Computed values

[DD-r2SCAN] beta-Si3N4 in P63/m, N on Si's site, net spin 0 μB at charge -1 and 1 μB at charge -2 (remark: such values missed their lab check): emission width at 0 K (electron capture at charge -1) = 0.68 eV, emission width at 0 K (hole capture at charge -2) = 0.72 eV
[HSE06 on r2SCAN geometries] amorphous Ga-Zn-O with Ga:Zn = 1:1, O atom (bonded to 2 Ga and 2 Zn; to 2 Ga and 1 Zn without the defect; 2.96 Å from the defect) at an O vacancy (charge 0; the missing O was bonded to 2 Ga and 1 Zn; nearest metals Ga at 1.4 Å, Zn at 1.8 Å, Ga at 2.1 Å, Ga at 3.3 Å and Zn at 3.3 Å) (remark: such values missed their lab check; a learned potential made the glass): quadrupole coupling C_Q of ¹⁷O = -3.72 MHz
[PBE0-D3(BJ)//ωB97X-D3(BJ)] gas-phase dissociative electron attachment e⁻ + i-C3F7CN → i-C3F7⁻ + CN, parent molecule: heptafluoroisobutyronitrile (remark: not checked against measurements): thermochemical threshold energy at 0 K = 2.34 eV
[HSE06] diamond cubic Si in No. 227, C_{i}-C_{i}, charge -1, spin 1/2, about Cs symmetry, nucleus: Si with 4 Si at 2.32 to 2.36 Å, 3.14 Å from the atom with the most spin, mean of 2 alike (remark: the isotropic part lacks core polarization): principal ²⁹Si hyperfine value (smallest in size) = -34.0 MHz, principal ²⁹Si hyperfine value (middle in size) = -35.3 MHz, principal ²⁹Si hyperfine value (largest in size) = -47.7 MHz